r²SCAN+U predicts that TlFe(SO4)2 [R-3] has a theoretical density of 4.47 g/cm3. r²SCAN gives Ni3Ir5Al3Si5 [P1] a volume of 12.8 Å^3/atom. r²SCANh predicts that Cd2Hf3O8 [C2/m] has a calculated minimum direct band gap of 4.69 eV, a calculated band gap with SOC of 4.49 eV, a theoretical density of 8.17 g/cm3 and a ΔE vs. competing phases of 94 meV/atom. GLLB-SC predicts that NaLi3MoO5 [P-1] has a calculated ΔEg (smallest vertical gap minus band gap, GLLB-SC) of 0.02 eV. r²SCAN+rVV10 gives TlCd2SbTe4 [R-3m] a calculated minimum direct band gap of 0.91 eV. r²SCAN predicts that Na2CdGe [P63/mmc] has a volume of 23.7 Å^3/atom. r²SCAN+rVV10 predicts that CePtAu [C2/m] has a volume of 21.6 Å^3/atom. GGA-PBE predicts that CrPd7C [I4mm] has a magnetic moment of 0.43 Bohr magnetons per atom. r²SCAN predicts that CrCoSb2 [P-3m1] has a volume of 18.6 Å^3/atom. r²SCAN predicts that LiNi2Si [Fm-3m] has a modulus of rigidity of 69 GPa and a Young's modulus (Y) of 182 GPa. r²SCAN gives LiFeRuI6 [P312] a calculated band gap Eg of 0.28 eV. GGA-PBE predicts that CaAu2 [Fd-3m] has a magnetic moment of 0.00 Bohr magnetons per atom.